Calculated properties

Within DFT-PBEsol, the point defect O_N (next to 1 Al, 4 Sc and 1 Y) in YSc2AlN4 [Cm, #8] (1 out of 16) is found to have an energy of substitution of -2.9 eV.